## gaseous SiMe3(NCO), name: (isocyanato)trimethylsilane
B2GP-PLYP-D3(BJ)//ωB97X-D3(BJ) results
remark: not checked against measurements; the ion is at best metastable; a dipole-bound anion wouldn't show in this basis
adiabatic EA: -0.71 eV

## gaseous C10H14 (SMILES C=C1C(C)=C(C)C(C)=C1C)
ωB97M-V//ωB97X-D3(BJ) results
remark: not checked against measurements
adiabatic EA: 0.18 eV

## gaseous HfCl(NMe2)3, name: chlorotris(dimethylamido)hafnium
r²SCAN-D4//ωB97X-D3(BJ) results
remark: not checked against measurements; the ion is at best metastable; a dipole-bound anion wouldn't show in this basis
adiabatic EA: -0.34 eV

## gaseous BeF2, name: beryllium difluoride
ωB97M-V//ωB97X-D3(BJ) results
remark: not checked against measurements; the ion is at best metastable
adiabatic EA: -0.09 eV
VDE of the anion: 0.49 eV

## gaseous NbS, name: niobium monosulfide
PBE0-D3(BJ)//ωB97X-D3(BJ) results
remark: not checked against measurements; a ground state's spin is unsure
adiabatic EA: 1.06 eV
VDE of the anion: 1.08 eV

## gaseous Nb(O)Me, name: methyloxoniobium
PBE0-D3(BJ)//ωB97X-D3(BJ) results
remark: not checked against measurements; a ground state's spin is unsure
adiabatic EA: 0.99 eV
VDE of the anion: 1.17 eV

## gaseous Al(MeCp)Me2, name: dimethyl(methylcyclopentadienyl)aluminium
B2GP-PLYP-D3(BJ)//ωB97X-D3(BJ) results
remark: not checked against measurements; the ion is at best metastable
electron affinity (adiabatic, anion rearranged): 0.01 eV
anion vertical detachment energy (after anion rearrangement): 1.03 eV

## gaseous SeOF4, name: tetrafluorooxoselenium
B2GP-PLYP-D3(BJ)//ωB97X-D3(BJ) results
adiabatic EA: 3.74 eV